Computed values

ScPt2Sn in Fm-3m
functional: r2SCAN
remark: has imaginary modes
most negative vibrational frequency of the lattice: -46 cm-1
maximum phonon wavenumber: 234 cm-1